r2SCAN+rVV10 run on pseudomorphic Mo on monolayer WS2, 2 monolayers finished: electron work function = 3.78 eV, shortest bond from the contact layer to a substrate S atom = 2.57 angstrom, Bader charge q per atom, first atomic layer = 0.19 e, magnitude of the topmost atomic layer's Hirshfeld magnetic moment per atom (spin only) = 0.00 μ_B, d-band center of the top layer relative to the Fermi level = 0.02 eV
PBEsol run on Si solute at the Σ9(114)[1-10] STGB in bcc W, one solute atom per 0.85 nm² (remark: only its sign in r2SCAN was checked against measurements) finished: Δ(2γ_int) per solute atom in the Rice-Wang model, solute in the as-cleaved position (negative = embrittling) = -0.98 eV
transition-state theory on optB88-vdW//r2SCAN+rVV10 run on amorphous HfO2 surface bearing 6.7 OH groups per nm², (cyclopentadienyl)tris(dimethylamido)hafnium adsorbed on a full inhibitor layer of butylamine (bound by BuNH2 + OH* → C4H10N* + H2O; 4.2 per nm²), less one molecule per cell,, 1.19 nm² cell, gas at 10 Pa (remark: not checked against measurements; one patch of a glass that a learned potential made; with estimated vibrations) finished: log10(equilibrium coverage) of the molecularly adsorbed species at 250 °C, as a fraction of sites and with reactions neglected = -5.7
transition-state theory on r2SCAN+rVV10 run on amorphous SiO2 surface bearing 4.1 OH groups per nm², reaction [C4H12NSi]* + Ru(chd)(CO)3 → [C4H12NSi]Ru(chd)(CO)2* + CO (Ru(chd)(CO)3 = tricarbonyl(1,3-cyclohexadiene)ruthenium) at a full inhibitor layer of bis(dimethylamino)dimethylsilane (bound by SiMe2(NMe2)2 + H* → SiC4H12N* + C2H7N; 2.1 per nm²), 1.45 nm² cell, gas at 10 Pa (remark: not checked against measurements; an unconfirmed saddle; one patch of a glass that a learned potential made; the separated products may be too high; the slab has a lower form; with estimated vibrations) finished: log₁₀ of the net reaction rate per surface site (s⁻¹) at 150 °C, side reactions ignored = -15.6, log₁₀ of the net reaction rate per surface site (s⁻¹) at 250 °C, side reactions ignored = -12.6, log₁₀ of the net reaction rate per surface site (s⁻¹) at 350 °C, side reactions ignored = -10.6
RPBE on r2SCAN geometries run on Al2O3, recoiling Al atom, corundum structure, bonded to 6 O, 190-atom cell at 0 K, kicked about 3° off [11-20], 29° from pointing at a bonded neighbour, on a line that passes 0.2 Å from the Al atom 4.8 Å ahead, one trajectory after a recoil of 42.8 eV (remark: not checked against measurements) finished: trajectory's peak potential energy above that of the defect-free crystal = 27.59 eV
PBEsol run on perovskite CaZrO3, (001) film at +1% biaxial strain, space group P21/m, pseudocubic axes a ≤ b (remark: not checked against measurements) finished: unit cell parameter a = 4.031 angstrom, unit-cell dimension b = 4.031 angstrom, unit-cell dimension c = 3.969 angstrom, formula-unit volume = 64.44 Å3, mean angle subtended at a shared anion by adjacent octahedral cations = 145.3 degrees, largest deviation of α, β or γ from 90° = 2.0 degrees
RPBE//rev-vdW-DF2 run on reaction Ir(Me-amd)* + O* → Ir(CH3NC(CH3)NCH2)* + OH* on Ir(111), Me-amd: N,N'-dimethylacetamidinate (remark: this method puts whole depositions too far uphill) finished: reaction energy for separately adsorbed reactants and products = 0.46 eV
PBE0-D3(BJ)/SMD//B3LYP-D4 run on the aqueous cleavage of the Ge-Si bond of GeHF2-SiH3 (a cluster model of SiGe) by HF2⁻, 3 further explicit waters, etchant at 1 mol/L, associative path (remark: this method missed its lab check; B3LYP-D4 and ωB97M-V disagree, so the saddle may be misplaced; ωB97M-V's barriers for Ge and SiGe are far above those from measured etch rates) finished: activation free energy at 25 °C (largest rise from the reactants or any earlier minimum) = 150.4 kJ/mol, log10 of the Eyring rate constant per bond (s⁻¹) at 25 °C and 1 M etchant = -13.6
r2SCAN+rVV10 run on polar orthorhombic (Pca21) HfO2 with Ca on 3.12% of the cation sites and compensating vacancies on 1.56% of the O sites, (111) film at -3% biaxial strain, one quasi-random Hf31CaO63 cell, single domain, axis 1 the long one and 3 along the polarization as counted from fluorite (remark: not checked against measurements) finished: piezoelectric modulus d33,f of a laterally clamped film along the surface normal = -4.00 pm/V
r²SCAN run on a-InGaZnO (In:Ga:Zn = 1:3:2), Ga atom (bonded to 4 O; 3.88 Å from the defect) at an O vacancy (charge +2; the missing O was bonded to 1 In, 1 Ga and 2 Zn; nearest metals In at 2.4 Å, Zn at 2.5 Å, Zn at 2.8 Å, Ga at 3.0 Å and Ga at 3.3 Å) (remark: not checked against measurements; a learned potential made the glass; without the cell's charged background, about 0.2 eV higher per unit of positive charge; with the core hole its sign may differ) finished: Ga 1s binding energy shift without final-state effects, relative to the Ga average in the defect-free film = 0.19 eV, Ga 1s binding energy shift in the initial-state approximation, relative to the same atom without the defect = 0.03 eV
RPBE//rev-vdW-DF2 run on surface reaction MoO2Br2(ads) + SiI3(ads) → MoO2Br(ads) + SiBrI3(ads) on Si-terminated Mo3Si(110) (remark: a much lower path may exist; only an estimate, as no saddle converged) finished: activation energy relative to the separately adsorbed reactants = 0.84 eV
RPBE ΔSCF on r2SCAN+rVV10 geometries run on Ru(0001)-(2×2) with 0.25 ML of O in hcp sites, Si atom (in HISi; bonded to H and I, and to O and Ru of the surface) of reacted SiH2I2 (split into HISi (on O and Ru), H (on Ru) and I (on Ru)), coverage 0.99 per nm² (remark: its lab check passed, but had no case like this; other products may be lower) finished: Si 2p3/2 XPS peak position on a Fermi-referenced binding-energy scale calibrated with one measured line = 100.05 eV
r2SCAN+rVV10//rev-vdW-DF2 run on reaction CCCHCHO* + O* → CCCHCO* + OH* on the Cu(111) surface (remark: the same calculation in rev-vdW-DF2 missed its lab check) finished: activation energy relative to the separately adsorbed reactants = 1.47 eV
HSE06 run on wurtzite AlN (P6_3mc), H-Zr pair (H_i–Zr_Al), in its lowest form at each charge (remark: not checked against measurements) finished: change in defect formation energy at -1.5% volumetric strain under hydrostatic deformation, charge state 0 = 228 meV, change in defect formation energy at +1.5% volumetric strain under hydrostatic deformation, charge state 0 = -220 meV, E_form(ε_biax = -2%) − E_form(ε_biax = 0), (001) plane, q = 0 = 471 meV, E_form(ε_biax = +2%) − E_form(ε_biax = 0), (001) plane, q = 0 = -488 meV, ΔE_form (-1% strain, uniaxial stress ∥ [100], q = 0, most stable orientation) = 60 meV, ΔE_form (+1% strain, uniaxial stress ∥ [100], q = 0, most stable orientation) = -100 meV
HSE06 (relaxed in HSE06) run on chlorine incorporated in place of oxygen in an amorphous Ga-Zn-O network (Ga-to-Zn ratio of 1 to 5), at an O site originally bonded to Zn at 1.82 Å, Zn at 2.05 Å, Zn at 2.12 Å, Zn at 2.18 Å (remark: a learned potential made the glass; not checked against measurements; one site in one model; in a larger cell the conduction band may take its electrons) finished: E_CBM - E(+1/−1) = -0.22 eV
r²SCAN run on low-density a-InGaZnO4 model with ρ = 5.24 g·cm⁻³, Zn atom (with a share of the trapped electrons; neighbours O at 1.95, 1.97 and 1.99 Å; nearest metal Ga at 2.44 Å; 1.52 Å from the defect) at an O vacancy (charge 0; the missing O was bonded to 2 Ga and 1 Zn; nearest metals Zn at 1.5 Å, Ga at 1.5 Å, Ga at 2.6 Å, In at 3.3 Å and In at 3.8 Å) (remark: such values missed their lab check; a learned potential made the glass; includes a lasting rearrangement of the glass) finished: ⁶⁷Zn quadrupole coupling constant (C_Q) = 6.6 MHz, electric-field-gradient (EFG) asymmetry η = 0.39